Q: What does PBEsol give for YSc3Ge8 (C222) (remark: doubtful: the cell and its end members may not have kept one structure)?
A: The energy of mixing from YGe2 and ScGe2 in the I41/amd structure is 12.96 meV/atom.

Task: estimate the r²SCAN result for monoclinic YScGe4 (P2/c) (remark: doubtful: the cell and its end members may not have kept one structure).
Answer: energy of mixing from YGe2 and ScGe2 in the I41/amd structure 17.61 meV/atom